Computed values

| compound | case | theory | remark | initial-state chemical shift of the O 1s binding energy from its mean in the defect-free film [eV] | O 1s binding energy shift in the initial-state approximation, relative to the same atom without the defect [eV] |
|---|---|---|---|---|---|
| amorphous InGaZnO4 generated with a cooling rate of 270 K/ps | O atom (bonded to 1 In and 2 Ga; 3.75 Å from the defect) at interstitial H (charge -1; as a hydroxyl; nearest metals Zn at 2.5 Å, In at 2.7 Å, Ga at 2.9 Å, In at 3.0 Å and In at 3.0 Å) | r²SCAN | not checked against measurements; a learned potential made the glass; it may ionize in a larger cell; metals trap two of the electrons, and in HSE06 such forms are almost never as stable as charge +1; without the cell's charged background, about 0.2 eV higher per unit of positive charge; with the core hole its sign may differ | 0.12 | 0.03 |